* HfN in No. 225, random distribution of hafnium vacancies, c = 12.0/100 per lattice site, or 24% relative to Hf sites only: r2SCAN on PBEsol geometries g(EF), electronic density of states per atom at the Fermi level 0.071 states/(eV atom)
* Au in No. 225, freestanding 0.24-nm-thick (111)-oriented thin film, 1 monolayer: PBEsol + non-self-consistent spin-orbit coupling on rescaled r2SCAN geometries g(EF), electronic density of states per atom at the Fermi level 0.268 states/(eV atom)
* TiSi₂ in No. 70, randomly distributed substitutional Si on Ti sites, c = 6.2/100 per lattice site, or 19% relative to Ti sites only: LDA on PBEsol geometries (remark: many defects may have changed form on relaxing) g(EF), electronic density of states per atom at the Fermi level 0.40 states/(eV atom)
* Al in No. 225, freestanding 1.15-nm-thick (111)-oriented thin film, 5-atomic-layer slab, ordered N adsorption on the top side at a coverage of 7.3 × 10¹⁴ atoms/cm²: DFT (r2SCAN) Fermi-level DOS normalized per conductor atom 0.415 states/(eV atom)
* NiSi in No. 62, N atoms dispersed at random in the lattice interstices, N_defects/N_sites = 12.0/100: DFT (PBEsol) (remark: a cell changed shape, which a film might not allow) g(EF), electronic density of states per atom at the Fermi level 0.34 states/(eV atom)
* Al3Ta in I4/mmm, randomly placed Ta atoms on Al sites, D022 structure, 6.2 per 100 lattice sites, or 8% of the Al sites: r2SCAN on PBEsol geometries g(EF), electronic density of states per atom at the Fermi level 0.28 states/(eV atom)
* Ir in Fm-3m, free-standing 0.67 nm thick (111) film, 3 atomic layers, with 7.8 H atoms/nm² adsorbed in an ordered layer on the top face: RPBE on rescaled r2SCAN geometries Fermi-level DOS normalized per conductor atom 1.05 states/(eV atom)
* WSi2 in I4/mmm, free-standing 0.45 nm thick (110) film, 2 atomic layers: DFT (r2SCAN) g(EF), electronic density of states per atom at the Fermi level 0.663 states/(eV atom)
* MoP in No. 187, freestanding 0.8-nm-thick (0001)-oriented thin film, 5-atomic-layer slab, Mo termination on both surfaces, ordered O overlayer adsorbed on the upper one at a coverage of 5.5 atoms/nm²: PBEsol on rescaled r2SCAN geometries Fermi-level DOS normalized per conductor atom 0.955 states/(eV atom)
* NiAl in Pm-3m, free-standing 0.61 nm thick (110) film, 3 atomic layers, with 8.6 O atoms/nm² adsorbed in an ordered layer on the top face: PBEsol on rescaled r2SCAN geometries Fermi-level DOS normalized per conductor atom 0.464 states/(eV atom)
* W in No. 229, H atoms dispersed at random in the lattice interstices, N_defects/N_sites = 3.0/100: LDA on PBEsol geometries g(EF), electronic density of states per atom at the Fermi level 0.50 states/(eV atom)
* VSi₂ in No. 180, freestanding [21̄1̄0]-oriented nanowire, 0.79 nm in diameter,, 18 atoms/cell, cell formula V₆Si₁₂: PBEsol on rescaled r2SCAN geometries (remark: partly reconstructed from the ideal cut; functionals differ widely on its moments) g(EF), electronic density of states per atom at the Fermi level 0.420 states/(eV atom)
* TiC in No. 225, random distribution of carbon vacancies, c = 5.8/100 per lattice site, or 12% relative to C sites only: r2SCAN on PBEsol geometries g(EF), electronic density of states per atom at the Fermi level 0.23 states/(eV atom)
* CoSi₂ in No. 225, freestanding 1.23-nm-thick (111)-oriented thin film, atomic layers: 12, termination: Si on Co (both surfaces), as-cut outer layer spacing: 0.77 Å, adsorbate: N (ordered, top surface), coverage: 8.2 atoms/nm²: DFT (r2SCAN) (remark: the adsorbed layer is unstable against desorbing as molecules) Fermi-level DOS normalized per conductor atom 0.461 states/(eV atom)
* Rh in No. 225, freestanding 1.21-nm-thick (110)-oriented thin film, 9-atomic-layer slab, ordered Cl adsorption on the top side at a coverage of 9.8 × 10¹⁴ atoms/cm²: PBEsol on rescaled r2SCAN geometries (remark: functionals differ widely on its moments) Fermi-level DOS normalized per conductor atom 1.46 states/(eV atom)
* Mo₅Si₃ in the amorphous state, melt-quench model: r2SCAN on PBEsol geometries (remark: a learned potential made the glass) electronic DOS N(εF) per atom 0.60 states/(eV atom), energy above the I4/mcm crystal 0.325 eV/atom